Simulation summary

Calculations on a film with its surfaces parallel to the (110) planes of AuPt (~12 Å slab cut parallel to {100} of the cubic parent structure, with Pd occupying the outermost Au sites) with PBE yield a mean nearest-neighbour distance of 2.791 Å, a thickness between the outermost atoms of 9.961 Å and a separation between a replacement atom and the closest atom in the rest of the thin film of 2.815 Å.